DFT results

r²SCAN predicts that BaFeN3 [Amm2] has a cell volume per atom of 17.0 Å3/atom.
r²SCAN+rVV10 predicts that Tl2NbI5 [P4/mmm] has a largest atomic magnetic moment of 1.35 μB, a net magnetization of 0.00 T and an energy of the lowest non-ferromagnetic order relative to the ferromagnetic state of -60 meV per magnetic atom.